First-principles data

UPb2Li2S6 (C2/m, no. 12) by r2SCAN+rVV10 -> formation energy -1.1 eV/atom
YTe2 (C2/m, no. 12) by r2SCAN+rVV10 -> formation energy -1.4 eV/atom
Ga5Ir2 (C2/c, no. 15) by r2SCAN -> formation energy -0.4 eV/atom
GaV4Te4Se4 (F-43m) by r2SCAN -> formation energy -0.7 eV/atom
Ga3AuSc4 (Pmm2, no. 25) by r2SCAN -> formation energy -0.7 eV/atom
MgScGe2 (P4/mmm, no. 123) by r2SCAN -> formation energy -0.4 eV/atom
GaCuTiSc (F-43m, no. 216) by r2SCAN -> formation energy -0.4 eV/atom
Rh4Tb5Ge10 (P4/mbm, no. 127) by r2SCAN -> formation energy -0.9 eV/atom
Rh5Y2SiB2 (P4/mbm, no. 127) by r2SCAN -> formation energy -0.9 eV/atom
Ac2H2TeS (P-3m1, no. 164) by r2SCAN -> formation energy -1.7 eV/atom
AuPt (R-3m, no. 166) by r2SCAN -> formation energy 0.0 eV/atom
SnIn15O24 (R-3, no. 148) by r2SCAN -> formation energy -1.8 eV/atom
Zn12Pd3Mn (P4/mmm, no. 123) by r2SCAN -> formation energy -0.3 eV/atom
Cs3LaPu2S6 (C2/m) by r2SCAN+rVV10 -> formation energy -2.0 eV/atom
In5Ni2Zr (I4/mmm, no. 139) by r2SCAN -> formation energy -0.2 eV/atom
Al3CoSc3Ge2 (P-62m, no. 189) by r2SCAN -> formation energy -0.8 eV/atom
LiSiS2 (P2/m) by r2SCAN -> formation energy -1.0 eV/atom
CrNi2Ir (P4/mmm) by r2SCAN -> formation energy -0.1 eV/atom
Rh5RuFe2 (Pbam, no. 55) by r2SCAN -> formation energy 0.0 eV/atom
Al3PtHf3Ge2 (P-62m, no. 189) by r2SCAN -> formation energy -0.7 eV/atom
InNi3Te2 (I4/mmm, no. 139) by r2SCAN -> formation energy -0.1 eV/atom
LuKO2 (R-3m, no. 166) by r2SCAN -> formation energy -3.0 eV/atom
Pt6Ba2BSb (R-3m, no. 166) by r2SCAN -> formation energy -0.7 eV/atom
Ga6Zn6Y (Immm, no. 71) by r2SCAN -> formation energy -0.1 eV/atom